Task: estimate the r²SCAN+DMFT at 600 K with a fixed double counting, paramagnetic result for the lithium palladium telluride Li23PdTe12 (space group #25) (double counting: fixed, bands: r2scan, kelvin: 600).
Answer: paramagnet's gap by DMFT 0.0 eV, mass enhancement by DMFT 1.20, electronic heat capacity coefficient γ by DMFT, per formula unit 12.9 mJ/(mol K²), paramagnet's largest lasting local moment along one axis by DMFT 0.20 μB and largest instantaneous local moment along one axis by DMFT 0.72 μB

Q: What does r²SCAN+DMFT at 600 K with a fixed double counting, paramagnetic give for the manganese titanium nitride MnTi2N2 (space group #129) (double counting: fixed, bands: r2scan, kelvin: 600)?
A: The paramagnet's gap by DMFT is 0.0 eV, the paramagnet's largest lasting local moment along one axis by DMFT is 0.91 μB and the largest instantaneous local moment along one axis by DMFT is 2.21 μB.

Q: What does PBEsol+DMFT at 600 K with a fixed double counting, paramagnetic give for the vanadium cobalt palladium telluride VCoPd5Te2 (space group #107) (double counting: fixed, bands: pbesol, kelvin: 600)?
A: The paramagnet's gap by DMFT is 0.0 eV, the mass enhancement by DMFT is 1.80, the electronic heat capacity coefficient γ by DMFT, per formula unit is 23.7 mJ/(mol K²), the paramagnet's largest lasting local moment along one axis by DMFT is 1.00 μB and the largest instantaneous local moment along one axis by DMFT is 2.17 μB.

Task: estimate the PBEsol+DMFT at 600 K, paramagnetic result for the cobalt vanadium oxide Co2VO6 (space group #162) (double counting: following, bands: pbesol, kelvin: 600).
Answer: paramagnet's gap by DMFT 0.0 eV, paramagnet's largest lasting local moment along one axis by DMFT 0.36 μB and largest instantaneous local moment along one axis by DMFT 1.39 μB

Q: What does r²SCAN+DMFT at 600 K with a fixed double counting, paramagnetic give for the Fe-Co compound Fe5Co2 (space group #166)?
A: The paramagnet's gap by DMFT is 0.0 eV, the largest instantaneous local moment along one axis by DMFT is 2.56 μB and the paramagnet's largest lasting local moment along one axis by DMFT is 2.21 μB.

Q: What does r²SCAN+DMFT at 600 K with no U on the anions and a fixed double counting, paramagnetic give for spinel Co3Se4 (space group #227) (double counting: fixed, bands: r2scan, kelvin: 600)?
A: The paramagnet's gap by DMFT is 0.0 eV, the paramagnet's largest lasting local moment along one axis by DMFT is 1.16 μB and the largest instantaneous local moment along one axis by DMFT is 1.73 μB.

Q: What does PBEsol+DMFT at 600 K with a fixed double counting, paramagnetic give for La21Fe8C12Sb7 (space group #225) (double counting: fixed, bands: pbesol, kelvin: 600)?
A: The paramagnet's gap by DMFT is 0.0 eV, the mass enhancement by DMFT is 1.22, the electronic heat capacity coefficient γ by DMFT, per formula unit is 74.9 mJ/(mol K²), the paramagnet's largest lasting local moment along one axis by DMFT is 0.53 μB and the largest instantaneous local moment along one axis by DMFT is 1.90 μB.

Task: estimate the PBEsol+DMFT at 600 K with a fixed double counting, paramagnetic result for the titanium manganese germanide Ti2Mn3Ge (space group #194) (double counting: fixed, bands: pbesol, kelvin: 600).
Answer: paramagnet's gap by DMFT 0.0 eV, mass enhancement by DMFT 2.17, electronic heat capacity coefficient γ by DMFT, per formula unit 34.7 mJ/(mol K²), paramagnet's largest lasting local moment along one axis by DMFT 1.08 μB and largest instantaneous local moment along one axis by DMFT 2.31 μB

Q: What does PBEsol+DMFT at 600 K with a fixed double counting, paramagnetic give for the Zr-Nb-Fe compound Zr2Nb6Fe11 (space group #187) (double counting: fixed, bands: pbesol, kelvin: 600)?
A: The paramagnet's gap by DMFT is 0.0 eV, the mass enhancement by DMFT is 2.08, the electronic heat capacity coefficient γ by DMFT, per formula unit is 207.5 mJ/(mol K²), the paramagnet's largest lasting local moment along one axis by DMFT is 1.02 μB and the largest instantaneous local moment along one axis by DMFT is 2.07 μB.

Q: What does PBEsol+DMFT at 600 K with a fixed double counting, paramagnetic give for Mn2GaC MAX phase (space group P63/mmc) (double counting: fixed, bands: pbesol, kelvin: 600)?
A: The paramagnet's gap by DMFT is 0.0 eV, the mass enhancement by DMFT is 4.17, the electronic heat capacity coefficient γ by DMFT, per formula unit is 102.3 mJ/(mol K²), the lasting local moment by DMFT is 1.64 μB and the instantaneous local moment by DMFT is 2.46 μB.

Task: estimate the PBEsol+DMFT at 600 K with J = 0.64 eV and a fixed double counting, paramagnetic result for V3MnFe2 (space group P-3m1) (j: 0.64, double counting: fixed, bands: pbesol, kelvin: 600).
Answer: paramagnet's gap by DMFT 0.0 eV, mass enhancement by DMFT 1.75, electronic heat capacity coefficient γ by DMFT, per formula unit 66.7 mJ/(mol K²), paramagnet's largest lasting local moment along one axis by DMFT 0.75 μB and largest instantaneous local moment along one axis by DMFT 1.93 μB

Task: estimate the PBEsol+DMFT at 600 K with a fixed double counting, paramagnetic result for full-Heusler ScCo2Sn (double counting: fixed, bands: pbesol, kelvin: 600).
Answer: paramagnet's gap by DMFT 0.0 eV, mass enhancement by DMFT 2.13, electronic heat capacity coefficient γ by DMFT, per formula unit 39.5 mJ/(mol K²), paramagnet's largest lasting local moment along one axis by DMFT 0.52 μB and largest instantaneous local moment along one axis by DMFT 1.44 μB

Task: estimate the r²SCAN+DMFT at 600 K with a fixed double counting, paramagnetic result for the Gd-Fe-Be compound GdFe3Be2 (space group #191) (double counting: fixed, bands: r2scan, kelvin: 600).
Answer: paramagnet's gap by DMFT 0.0 eV, paramagnet's largest lasting local moment along one axis by DMFT 1.10 μB and largest instantaneous local moment along one axis by DMFT 2.01 μB

Q: What does PBEsol+DMFT at 600 K, paramagnetic give for Rh3V2O10 (space group P-421m) (double counting: following, bands: pbesol, kelvin: 600)?
A: The paramagnet's gap by DMFT is 0.0 eV, the paramagnet's largest lasting local moment along one axis by DMFT is 0.33 μB and the largest instantaneous local moment along one axis by DMFT is 1.38 μB.

Q: What does PBEsol+DMFT at 600 K with a fixed double counting, paramagnetic give for the titanium tantalum niobium sulfide TiTa2Nb2S8 (space group #187) (double counting: fixed, bands: pbesol, kelvin: 600)?
A: The paramagnet's gap by DMFT is 0.0 eV, the mass enhancement by DMFT is 1.75, the electronic heat capacity coefficient γ by DMFT, per formula unit is 20.3 mJ/(mol K²), the paramagnet's largest lasting local moment along one axis by DMFT is 0.64 μB and the largest instantaneous local moment along one axis by DMFT is 1.66 μB.

Task: estimate the PBEsol+DMFT at 600 K with no U on the anions, paramagnetic result for the copper magnesium rhodium oxide Cu7MgRh6O14 (space group #148) (double counting: following, bands: pbesol, kelvin: 600).
Answer: paramagnet's gap by DMFT 0.0 eV, mass enhancement by DMFT 1.03, electronic heat capacity coefficient γ by DMFT, per formula unit 31.1 mJ/(mol K²), paramagnet's largest lasting local moment along one axis by DMFT 0.00 μB and largest instantaneous local moment along one axis by DMFT 1.10 μB

Q: What does PBEsol+DMFT at 600 K with a fixed double counting, paramagnetic give for the titanium indium oxide Ti9In3O2 (space group #12)?
A: The paramagnet's gap by DMFT is 0.0 eV, the mass enhancement by DMFT is 1.44, the electronic heat capacity coefficient γ by DMFT, per formula unit is 46.2 mJ/(mol K²), the instantaneous local moment by DMFT is 1.67 μB and the lasting local moment by DMFT is 0.42 μB.

Q: What does PBEsol+DMFT at 600 K with a fixed double counting, paramagnetic give for the iron aluminum silicide FeAlSi (space group #43)?
A: The paramagnet's gap by DMFT is 0.0 eV, the mass enhancement by DMFT is 1.76, the electronic heat capacity coefficient γ by DMFT, per formula unit is 13.9 mJ/(mol K²), the largest instantaneous local moment along one axis by DMFT is 1.72 μB and the paramagnet's largest lasting local moment along one axis by DMFT is 0.55 μB.

Q: What does PBEsol+DMFT at 600 K with a fixed double counting, paramagnetic give for Ti6Cr6Ge3SiSb2 (space group #174) (double counting: fixed, bands: pbesol, kelvin: 600)?
A: The paramagnet's gap by DMFT is 0.0 eV, the mass enhancement by DMFT is 1.70, the electronic heat capacity coefficient γ by DMFT, per formula unit is 92.7 mJ/(mol K²), the paramagnet's largest lasting local moment along one axis by DMFT is 0.85 μB and the largest instantaneous local moment along one axis by DMFT is 2.17 μB.

Q: What does r²SCAN+DMFT at 600 K with a fixed double counting, paramagnetic give for the iron nickel boride FeNiB (space group #69) (double counting: fixed, bands: r2scan, kelvin: 600)?
A: The paramagnet's gap by DMFT is 0.0 eV, the paramagnet's largest lasting local moment along one axis by DMFT is 1.09 μB and the largest instantaneous local moment along one axis by DMFT is 2.01 μB.

Task: estimate the PBEsol+DMFT at 600 K with a fixed double counting, paramagnetic result for the molybdenum iron boride Mo2FeB2 (space group #127) (double counting: fixed, kelvin: 600).
Answer: paramagnet's gap by DMFT 0.0 eV, lasting local moment by DMFT 1.60 μB and instantaneous local moment by DMFT 2.22 μB

Task: estimate the PBEsol+DMFT at 600 K with a fixed double counting, paramagnetic result for the calcium titanium vanadium nitride Ca2TiVN4 (space group #99).
Answer: paramagnet's gap by DMFT 0.0 eV, mass enhancement by DMFT 3.08, electronic heat capacity coefficient γ by DMFT, per formula unit 26.4 mJ/(mol K²), largest instantaneous local moment along one axis by DMFT 1.70 μB and paramagnet's largest lasting local moment along one axis by DMFT 0.78 μB

Q: What does PBEsol+DMFT at 600 K with a fixed double counting, paramagnetic give for B20 FeSi (double counting: fixed, bands: pbesol, kelvin: 600)?
A: The paramagnet's gap by DMFT is 0.0 eV, the paramagnet's largest lasting local moment along one axis by DMFT is 0.40 μB and the largest instantaneous local moment along one axis by DMFT is 1.66 μB.
Measurements on FeSi (ε, B20, P213) find a band gap of 0.06 eV.

Task: estimate the PBEsol+DMFT at 600 K with U = 6.9 eV and a fixed double counting, paramagnetic result for the cobalt aluminum silicide Co8AlSi4 (space group #166) (u: 6.9, double counting: fixed, bands: pbesol, kelvin: 600).
Answer: paramagnet's gap by DMFT 0.0 eV, mass enhancement by DMFT 1.95, electronic heat capacity coefficient γ by DMFT, per formula unit 102.3 mJ/(mol K²), paramagnet's largest lasting local moment along one axis by DMFT 0.87 μB and largest instantaneous local moment along one axis by DMFT 1.57 μB

Q: What does r²SCAN+DMFT at 600 K with a fixed double counting, paramagnetic give for the cobalt titanium selenide CoTi2Se4 (space group #12) (double counting: fixed, bands: r2scan, kelvin: 600)?
A: The paramagnet's gap by DMFT is 0.0 eV, the paramagnet's largest lasting local moment along one axis by DMFT is 1.65 μB and the largest instantaneous local moment along one axis by DMFT is 1.85 μB.

Q: What does r²SCAN+DMFT at 600 K with a fixed double counting, paramagnetic give for the Mn-Fe-Al compound MnFe3Al (space group #14)?
A: The paramagnet's gap by DMFT is 0.0 eV, the largest instantaneous local moment along one axis by DMFT is 3.00 μB and the paramagnet's largest lasting local moment along one axis by DMFT is 2.51 μB.

Task: estimate the r²SCAN+DMFT at 600 K with J = 0.4 eV and a fixed double counting, paramagnetic result for the Sc-Mg-Fe-Rh compound Sc2MgFeRh2 (space group #164) (j: 0.4, double counting: fixed, bands: r2scan, kelvin: 600).
Answer: paramagnet's gap by DMFT 0.0 eV, mass enhancement by DMFT 1.30, electronic heat capacity coefficient γ by DMFT, per formula unit 12.2 mJ/(mol K²), paramagnet's largest lasting local moment along one axis by DMFT 0.38 μB and largest instantaneous local moment along one axis by DMFT 1.47 μB

Q: What does r²SCAN+DMFT at 600 K with a fixed double counting, paramagnetic give for filled skutterudite KFe4Sb12 (double counting: fixed, bands: r2scan, kelvin: 600)?
A: The paramagnet's gap by DMFT is 0.0 eV, the paramagnet's largest lasting local moment along one axis by DMFT is 0.80 μB and the largest instantaneous local moment along one axis by DMFT is 1.76 μB.

Q: What does PBEsol+DMFT at 600 K with a fixed double counting, paramagnetic give for La8Fe4Ti4GeAsP2N12 (space group #25) (double counting: fixed, bands: pbesol, kelvin: 600)?
A: The paramagnet's gap by DMFT is 0.0 eV, the mass enhancement by DMFT is 2.11, the electronic heat capacity coefficient γ by DMFT, per formula unit is 67.5 mJ/(mol K²), the paramagnet's largest lasting local moment along one axis by DMFT is 1.01 μB and the largest instantaneous local moment along one axis by DMFT is 2.04 μB.

Q: What does r²SCAN+DMFT at 600 K with a fixed double counting, paramagnetic give for the lithium palladium telluride Li15PdTe8 (space group #216) (double counting: fixed, bands: r2scan, kelvin: 600)?
A: The paramagnet's gap by DMFT is 0.0 eV, the paramagnet's largest lasting local moment along one axis by DMFT is 0.50 μB and the largest instantaneous local moment along one axis by DMFT is 0.80 μB.

Task: estimate the PBEsol+DMFT at 600 K with a fixed double counting, paramagnetic result for YFe2SiC (space group #63) (double counting: fixed, bands: pbesol, kelvin: 600).
Answer: paramagnet's gap by DMFT 0.0 eV, mass enhancement by DMFT 1.50, electronic heat capacity coefficient γ by DMFT, per formula unit 17.9 mJ/(mol K²), paramagnet's largest lasting local moment along one axis by DMFT 0.39 μB and largest instantaneous local moment along one axis by DMFT 1.75 μB
Experiment gives YFe2SiC (Cmcm) a band gap of 0 eV (a metal, no gap).

Q: What does PBEsol+DMFT at 600 K with a fixed double counting, paramagnetic give for Co3Ni (space group I4/mmm)?
A: The paramagnet's gap by DMFT is 0.0 eV, the mass enhancement by DMFT is 2.27, the electronic heat capacity coefficient γ by DMFT, per formula unit is 62.2 mJ/(mol K²), the largest instantaneous local moment along one axis by DMFT is 1.64 μB and the paramagnet's largest lasting local moment along one axis by DMFT is 0.86 μB.